{"compound": "Pt₂PTe₂", "space_group": "P6₃/mmc", "method": "r2SCAN+rVV10", "unscreened free-carrier plasma energy ħω_p [eV]": 4.19, "energy of the lowest-lying plasmon [eV]": 19.19, "−Re(ε)/Im(ε) at a wavelength of 633 nm": 0.15, "solar absorptivity of the opaque material [%]": 37, "T_lum (film thickness 10 nm) [%]": 22, "hyperbolic window width [eV]": 0.00}
{"compound": "Ti-Fe-Pd-Al compound Ti₃FePd₂Al₃", "space_group": "P-62m", "method": "DFT (r2SCAN)", "unscreened free-carrier plasma energy ħω_p [eV]": 2.46, "lowest bare plasma energy over all polarisations [eV]": 1.71, "energy of the lowest-lying plasmon [eV]": 15.77, "solar absorptivity of the opaque material [%]": 46, "T_lum (film thickness 10 nm) [%]": 22, "hyperbolic window width [eV]": 0.00}
{"compound": "copper tin arsenide (CuSnAs₂)", "space_group": "Pmn2₁", "method": "DFT (r2SCAN)", "unscreened free-carrier plasma energy ħω_p [eV]": 3.68, "lowest bare plasma energy over all polarisations [eV]": 3.08, "energy of the lowest-lying plasmon [eV]": 15.75, "solar absorptivity of the opaque material [%]": 54, "T_lum (film thickness 10 nm) [%]": 40, "hyperbolic window width [eV]": 0.00}
{"compound": "Ba-Mg-In compound BaMg₆In₂", "space_group": "P4/mmm", "method": "DFT (r2SCAN)", "unscreened free-carrier plasma energy ħω_p [eV]": 5.02, "lowest bare plasma energy over all polarisations [eV]": 4.83, "energy of the lowest-lying plasmon [eV]": 10.38, "−Re(ε)/Im(ε) at a wavelength of 633 nm": 0.82, "solar absorptivity of the opaque material [%]": 28, "T_lum (film thickness 10 nm) [%]": 23}